Calculated properties

When HfMoSi in Pnma is calculated with DFT-r2SCAN, the 0 K compliance matrix element S11 is 4.28 1/TPa, the 0 K compliance matrix element S22 is 5.68 1/TPa, the 0 K compliance matrix element S33 is 3.16 1/TPa, the 0 K compliance matrix element S12 is -2.39 1/TPa, the 0 K compliance matrix element S13 is -0.35 1/TPa and the 0 K compliance matrix element S23 is -1.24 1/TPa.
When SrAl₂Ge₂ in P-3m1 is calculated with DFT-r2SCAN, the (s11 + s12) at T = 0 K is 6.58 1/TPa, the 0 K compliance matrix element S13 is -1.52 1/TPa and the 0 K compliance matrix element S33 is 9.72 1/TPa.